rev-vdW-DF2 on r²SCAN+rVV10 geometries gives one Kr atom on free-standing monolayer 1H-MoS2 with a hole of one ring (three Mo and three S columns) (remark: r2SCAN+rVV10 missed its lab check on the few such cases measured; the empty sheet may be in a higher spin state) a physisorption binding energy E$_{b}$ (negative for a bound state) of -0.350 eV.
RPBE on rescaled rev-vdW-DF2 geometries predicts that atomic P on the Pd(111) surface (1.7 P atoms/nm², most stable site) (remark: the same calculation in rev-vdW-DF2 missed its lab check on pure metals) has a P adsorbate formation energy relative to PH$_{3}$(g) less 3/2 H$_{2}$(g) (negative means exothermic) of -1.53 eV.
HSE06-D3(BJ) on r²SCAN+rVV10 geometries gives one He atom on free-standing monolayer 1H-MoTe2 with one Te vacancy in the upper face (remark: r2SCAN+rVV10 missed its lab check on the few such cases measured) a physisorption energy on the upper side, negative if bound of -0.029 eV.
rev-vdW-DF2//r²SCAN+rVV10 gives the reaction InCH3(g) → InCH3* (adsorption of a growth species) on H-covered InN(0001)-2×2 with N adatoms (1.30 nm² cell) (remark: not checked against measurements; a bond of the slab itself opens) an E$_{ads}$ (negative for exothermic adsorption) of -1.77 eV.
RPBE//r²SCAN+rVV10 gives the reaction Sb2(g) → Sb2* (adsorption of a growth species) on adsorbate-free InP(110) (1.47 nm² cell) (remark: not checked against measurements) an E$_{ads}$ (negative for exothermic adsorption) of -0.92 eV.
rev-vdW-DF2 predicts that F/NiAl(100) (Al-terminated surface) (1.5 F atoms/nm², most stable site) (remark: this method missed its lab check on pure metals; the clean slab may be magnetic) has an E$_{ads}$(F) with μ_F = E(HF, g) − ½ E(H$_{2}$, g), negative if exothermic of -2.23 eV.
r²SCAN+rVV10 gives the reaction P2(g) → P2* (adsorption of a growth species) on clean InAs(111)B-(2×2) surface (1.92 nm² cell) (remark: not checked against measurements; a bond of the slab itself opens) an E$_{ads}$ (negative for exothermic adsorption) of -0.73 eV.
RPBE-D3(0) on r²SCAN+rVV10 geometries gives one Xe atom on free-standing graphene with a six-atom hole (one ring) (remark: r2SCAN+rVV10 missed its lab check on the few such cases measured) a physisorption binding energy E$_{b}$ (negative for a bound state) of -0.153 eV.
HSE06-D3(BJ) on r²SCAN+rVV10 geometries predicts that H$_{2}$ (one molecule) on free-standing 1H-MoS$_{2}$ monolayer with a V_MoS6 defect (remark: r2SCAN+rVV10 missed its lab check on the few such cases measured; the molecule can also react with the sheet) has a physisorption binding energy E$_{b}$ (negative for a bound state) of -0.091 eV.
RPBE on rescaled rev-vdW-DF2 geometries predicts that atomic S on the Al/Co-terminated CoAl(110) surface (1.5 S atoms/nm², most stable site) (remark: the same calculation in rev-vdW-DF2 missed its lab check on pure metals) has a sulfur chemisorption energy (gas reference: H$_{2}$S minus H$_{2}$, exothermic negative) of -1.61 eV.
HSE06-D3(BJ)//r²SCAN+rVV10 gives the reaction P2(g) → P2* (adsorption of a growth species) on clean GaAs(001)-c(4×4)α surface (1.28 nm² cell) (remark: not checked against measurements) an E$_{ads}$ (negative for exothermic adsorption) of -1.49 eV.
RPBE on rescaled rev-vdW-DF2 geometries predicts that atomic B on the Mo/Si-terminated tetragonal MoSi2(110) surface (1.9 B atoms/nm², most stable site) (remark: the same calculation in rev-vdW-DF2 missed its lab check on pure metals) has a B adsorbate formation energy relative to BH$_{3}$(g) less 3/2 H$_{2}$(g) (negative means exothermic) of -0.14 eV.